Calculated properties

the reaction SiIN(C(CH3)(NCH3))(CH3)* → SiN(C(CH3)(NCH3))(CH3)* + I* on Si-terminated CoSi2(111) was studied in RPBE//rev-vdW-DF2, where its intrinsic activation energy of the surface step, from the adsorbed reactant equals 0.71 eV.